Simulation summary

monoclinic ZrO2 (P21/c) with uncompensated O vacancies on 3.12% of O sites, no external stress, supercell composition Zr32O62 / r²SCAN (remark: not checked against measurements) / shortest edge of the pseudocubic cell 5.150 Å / middle edge of the pseudocubic cell 5.225 Å / longest edge of the pseudocubic cell 5.319 Å
amorphous mixed oxide of indium, gallium and zinc in the atomic proportions 5:1:6, O atom (bonded to 1 In and 3 Zn; 3.62 Å from the defect) at an O vacancy holding two H (charge +2; as one H on metal and a hydroxyl; the missing O was bonded to 3 In; nearest metals In at 2.0 Å, In at 2.3 Å, In at 2.6 Å, In at 2.9 Å and In at 3.3 Å) / HSE06 on r2SCAN geometries (remark: such values missed their lab check; a learned potential made the glass) / quadrupole coupling C_Q of ¹⁷O 1.54 MHz
free pair of neutral niobium and xenon atoms, lowest-energy state found, zero impact parameter, as a function of c.m. collision energy / scalar-relativistic Hartree-Fock (remark: not checked against measurements) / distance of closest approach (at 1000 eV) 0.713 Å / distance of closest approach (at 3000 eV) 0.509 Å
bare monoclinic HfO2(-111), C atom (bonded to O and Mo, and to O of the surface) of intact adsorbed Mo(CO)6, coverage 0.76 per nm² / r2SCAN on r2SCAN+rVV10 geometries / Bader charge of C (ground state) 1.23 e
Sn atom dissolved interstitially in amorphous Al2O3, total charge +4, EF halfway between the band edges, sample mean over cells with the metal at each cell's lowest-energy site / r2SCAN+rVV10 on r2SCAN geometries (remark: not checked against measurements; a learned potential made the glass) / solution energy (against bulk Sn) 3.97 eV / solution energy (against a free Sn atom) 0.59 eV
a 4-atom W cluster on Si(111), with one CH3 on each top Si atom, unreacted with the surface / PBEsol (remark: the same calculation in r2SCAN+rVV10 missed its lab check; rests on an intact structure that is metastable against reacting with the surface) / energy of the heaped or upright form less the flat-lying form -0.42 eV
free pair of neutral rhodium and gold atoms, lowest electronic state found, interaction energy divided by the bare nuclear Coulomb repulsion / scalar-relativistic r2SCAN (remark: not checked against measurements) / screening function (0.4 Å apart) 0.0624 / screening function (0.45 Å apart) 0.0488 / screening function (0.5 Å apart) 0.0387 / screening function (0.6 Å apart) 0.0254 / screening function (0.7 Å apart) 0.0171 / screening function (0.8 Å apart) 0.0114
a free-standing (110) film of 4 cation layers cut from rutile (P42/mnm) TiO2, 2×1 cell, with 1 NH3 taken up on each face per 38 Å² cell / r2SCAN+rVV10 / energy change from the bare film (per NH3 taken up, negative if favorable) -1.219 eV
RhF4* dissociation to RhF3* + F* on the RhAl(110) surface exposing both Al and Rh / r2SCAN+rVV10//rev-vdW-DF2 (remark: this method puts whole depositions too far uphill) / reaction energy (each species adsorbed separately) 0.67 eV
alpha-aluminum(III) oxide in R-3c, complex of C on the O site and C on the O site, charge +2, C1 symmetry, local vibrational mode: the only one, mainly a stretch of C-C / RPBE at r2SCAN's lattice (remark: its lab check passed, but had no case like this) / harmonic wavenumber 1795 cm-1
cubic indium monophosphide in F-43m, O on the P site, charge-neutral paramagnetic centers with 1 unpaired electron, N_def = 1×10^20 cm^-3 / r2SCAN + T-matrix and Boltzmann transport (remark: this method missed its lab check; leaves out scattering by the defect's spin or reorientation) / lattice thermal conductivity at 200 K 61.5 W/(m K) / lattice thermal conductivity at 400 K 31.2 W/(m K) / lattice thermal conductivity at 600 K 19.6 W/(m K)
(2×2)-O/Ru(0001) (0.25 ML, hcp hollow), surface Ru atom (bonded to 9 Ru, and to I of the adsorbate; 1.2 Å below the adsorbate-free surface's top heavy atom) beside intact adsorbed EtI, surface coverage 0.99 nm⁻² / r2SCAN+rVV10 / shortest bond length Ru-Ru 2.58 Å / longest bond length Ru-Ru 2.72 Å / bond length Ru-I (to the adsorbate) 2.71 Å
free pair of neutral silicon and tin atoms, lowest electronic state found, relative to the separated-atom limit / scalar-relativistic r2SCAN (remark: not checked against measurements; the basis may hold a barely bound electron too tightly) / interaction energy (0.45 Å apart) 1772.0 eV
Sb adatom on a free-standing 1T-HfSe2 monolayer containing a single top-layer Se vacancy, transition-state structure for through-plane migration across the sheet / r2SCAN+rVV10 / height above the sheet's mid-plane -0.90 Å / Bader charge of Sb -0.38 e / shortest Sb-Se distance 2.68 Å / shortest Sb-Hf distance 2.72 Å / deformation energy of the sheet 4.20 eV
the gas-phase oxidative addition Rh(acac) + CH3OH → RhH(CH3O)(acac), acac: acetylacetonate / ωB97X-D3(BJ) (remark: a ground state's spin is unsure) / Hirshfeld charge on the Rh in the first reactant 0.36 e
(100) surface of rock salt (Fm-3m) MgO, with water at a chemical potential of -1.5 eV from a free molecule's energy at 0 K, lowest termination found / r2SCAN+rVV10 (remark: not checked against measurements) / surface energy 1.28 J/m² / water coverage 0 H2O per nm²
H3PO4-mediated Si–N bond breaking with H3O⁺ participation in the Si(OH)3-N(SiH3)2 cluster model of SiN_x in aqueous media, with 3 extra water molecules treated explicitly, 1 mol L⁻¹ preassembled etchant, via an associative pathway / PBE0-D3(BJ)/SMD//B3LYP-D4 (remark: this method missed its lab check; the change with temperature is unreliable; ωB97M-V's Si-N barriers are far below those from measured etch rates) / log10 of the Eyring rate per bond in s⁻¹ (80 °C, 1 mol/L of preassociated etchant) 3.1 / log10 of the Eyring rate per bond in s⁻¹ (160 °C, 1 mol/L of preassociated etchant) 3.0
In on Hf's site near the interface of amorphous HfO2 on amorphous InGaZn4O7, 0.7 Å into the amorphous HfO2 from interface 1, at a site bonded to 5 O / HSE06 (remark: one site in one model; shallow levels aren't counted) / stable charge with the Fermi level at the VBM of amorphous InGaZn4O7 1 e / stable charge with the Fermi level at the CBM of amorphous InGaZn4O7 -1 e
c-boron monoarsenide, Ge on the B site, charge +1, defect conc. 1E20 cm-3, w/o free-carrier scattering / r2SCAN + T-matrix and Boltzmann transport (remark: this method missed its lab check on dopants that give free carriers) / reduction of the lattice thermal conductivity at 300 K 87 % / added thermal resistivity at 300 K 4.5 m K/kW
a single Cu adatom on two layers of pseudomorphic Nb on Ta(110) / r2SCAN+rVV10 (remark: the added element's arrangement is assumed) / distance to the nearest Nb atom (at the easiest hop's saddle) 2.53 Å / height above the clean surface's outermost atom (at the easiest hop's saddle) 1.97 Å / Bader charge (at the easiest hop's saddle) -0.45 e / magnitude of its Hirshfeld spin moment (at the easiest hop's saddle) 0.00 μB
α-cristobalite SiO2(101) slab bearing 4.9 single silanols (≡Si-OH) per square nanometer of surface, band of the symmetric Hf-O stretch of O bonded to two Hf (mixed with the skeletal bend at Hf bonded to three Cl and two O; one mode per cell) at the reacting site after the step Hf-O-H* + HfCl4 → Hf-O-HfCl3* + HCl (earlier: HfCl4 binds at O-H and loses Cl as HCl, then H2O replaces the grafted group's Cl with OH, releasing HCl (three times)), slab model with a cell area of 1.6 nm² / rev-vdW-DF2 (remark: not checked against measurements; the product may have lower forms; less sure, as it couples to atoms that were held) / infrared intensity (per cell, field normal to the surface) 15 km/mol
gas-phase dissociative ionization e⁻ + ScCl2(SMe) → ScCl2⁺ + SMe + 2 e⁻ / ωB97M-V//ωB97X-D3(BJ) (remark: not checked against measurements) / thermochemical threshold energy at 0 K 10.78 eV
gas-phase dissociative ionization e⁻ + LaCl2(OMe) → LaCl(OMe)⁺ + Cl + 2 e⁻ / PBE0-D3(BJ)//ωB97X-D3(BJ) (remark: not checked against measurements) / thermochemical threshold energy at 0 K 10.56 eV
the gas-phase dissociative electron attachment e⁻ + SiCl3(Me-amd) → SiCl3 + Me-amd⁻, Me-amd: N,N'-dimethylacetamidinato / B2GP-PLYP-D3(BJ)//ωB97X-D3(BJ) (remark: not checked against measurements) / thermochemical threshold energy at 0 K 2.68 eV
W_Ta substitutional defect in amorphous Cu50Ta50, mean value over the sites sampled / PBEsol on r2SCAN geometries (remark: not checked against measurements; a learned potential made the glass; only 2 sites gave a value) / substitution energy (against bulk W and bulk Ta) 0.29 eV
the reaction SiH* → H* + Si* on Si-terminated hexagonal MoSi2(10-11) / harmonic transition-state theory on optB88-vdW//rev-vdW-DF2 (remark: the same calculation in rev-vdW-DF2 missed its lab check on barriers) / log10 of the forward rate constant in s⁻¹ (200 °C) 6.9 / log10 of the forward rate constant in s⁻¹ (300 °C) 8.0 / log10 of the forward rate constant in s⁻¹ (400 °C) 8.8 / log10 of the backward rate constant in s⁻¹ (300 °C, per site at unit coverages) 6.6
monoclinic (P21/c) HfO2 with Be on 3.12% of the cation sites and compensating vacancies on 1.56% of the O sites, stress-free, one quasi-random Hf31BeO63 cell / PBEsol (remark: not checked against measurements) / mean optical permittivity 4.87
clean RuAl(110), Cl atom (in Cl4Ta; bonded to Ta; one of 2 alike) of reacted TaCl5 (split into Cl4Ta (on Al and Ru) and Cl (on Al and Ru)), surface coverage 1.00 nm⁻² / r2SCAN+rVV10 (remark: other products may be lower) / bond length Cl-Ta 2.31 Å / height above the adsorbate-free surface's top heavy atom 3.4 Å
the reaction MoO(NH2)* → MoO(NH)* + H* on Mo/N-terminated β-Mo2N(001) / rev-vdW-DF2 (remark: this method puts whole depositions too far uphill) / reaction energy (each species adsorbed separately) -0.01 eV
β-Si3N4(0001) with mixed OH/NH termination (6.0 and 6.0 groups per nm², respectively), RuO4 adsorbed, 1.50 nm² periodic slab model / r2SCAN+rVV10 (remark: not checked against measurements; the slab has a lower form) / molecular adsorption energy (negative if bound) -0.49 eV
Pt5ZnAs in P4/mmm, r²SCAN geometry / r2SCAN + Boltzmann transport with a constant relaxation time (remark: this method missed its lab check on Hall coefficients for a constant mean free path) / ordinary weak-field Hall coefficient at 295 K (negative if electron-like) (field along a) 3.87 ×10⁻¹⁰ m³/C / ordinary weak-field Hall coefficient at 295 K (negative if electron-like) (field along c) 2.82 ×10⁻¹⁰ m³/C / ordinary weak-field Hall coefficient at 295 K (negative if electron-like) (averaged over directions) 3.52 ×10⁻¹⁰ m³/C
amorphous In-Ga-Zn oxide (In:Ga:Zn = 2:3:1), Ga atom (with a share of the trapped electrons; neighbours O at 1.88, 1.98 and 2.01 Å; nearest metal In at 2.75 Å; 2.5 Å from the defect) at interstitial H (charge -1; as a hydroxyl; nearest metals Ga at 2.5 Å, Ga at 2.7 Å, In at 2.8 Å, In at 3.0 Å and Ga at 3.2 Å) / r2SCAN ΔSCF (remark: not checked against measurements; a learned potential made the glass; it may ionize in a larger cell; metals trap two of the electrons, and in HSE06 such forms are almost never as stable as charge +1; without the cell's charged background, about 0.2 eV higher per unit of positive charge) / core-level Ga 2p binding-energy shift (relative to its element's mean in the defect-free film) -0.70 eV